Q: What does transition-state theory on rev-vdW-DF2//r2SCAN+rVV10 (no better than guessing on published processes) give for the initial uptake of MoOCl4 after the inhibitor aniline (100 Pa; a layer with a one-molecule gap in each cell wherever it stays) on Mo(110) (clean) vs. a-SiO2 (4.1 OH nm⁻²) (gas-phase precursor at a pressure of 10 Pa) (remark: this method missed its lab check on sticking probabilities; first steps on ideal surfaces, not a film's selectivity; one patch of a glass that a learned potential made; the slab has a lower form; this approach missed its lab check on selectivity; uptake on Mo(110) may be too high)?
A: The log10 of the relative uptake rate on Mo(110) versus SiO2 at 250 °C is 2.3, the log10 of the relative uptake rate on Mo(110) versus SiO2 at 400 °C is 2.9 and the log10 of the relative uptake rate on Mo(110) versus SiO2 at 550 °C is 3.2.